DFT results

When the InAlBP3(110) surface [Pmn21] (10.5 Å film) is calculated with DFT-LDA, the EA is 4.5 eV.